NbRhSn (#216); rMGGAC (remark: doubtful: the run may have ended in a false, metastable or unconverged electronic or spin state); computed band-gap energy 0.8 eV
NaH (#194); HSE06+BSE; lowest direct exciton binding energy 0.934 eV; refractive index n at 589 nm with electron-hole interaction 2.115 [observed: NaH (Fm-3m): refractive index = 1.47 (at 589 nm, 298 K)]
NbPdGeSi (Pmn21); r2SCAN+D3(BJ)-ATM; cell volume per atom 16 A^3/atom
In4GaP3Bi2 (Imm2); PET-OMat-S (machine-learned potential); bulk modulus B$_{0}$ 44 GPa
SrO$_{3}$ (#41), +1.5% shear strain between [100] and [010]; r²SCAN; static dielectric constant κ 9
Ba2Zn2As2O (I4/mmm); MACE-MPA-0 (machine-learned potential); heat of formation -1.0 eV/atom
BiTe (Fm-3m), on the lattice of InTe; HSE; mean density of states in a window of roughly ±0.2 eV centred on E$_{F}$ 0.677 states/eV per atom; Fermi velocity averaged over the Fermi surface 13.70 10⁵ m/s
L12 Fe$_{3}$Pt, +2.4% biaxial strain in the (110) plane, other dimensions held; MEAM (force field); strain energy per atom 19.16 meV per atom; mean in-plane stress (negative in compression) 9.521 GPa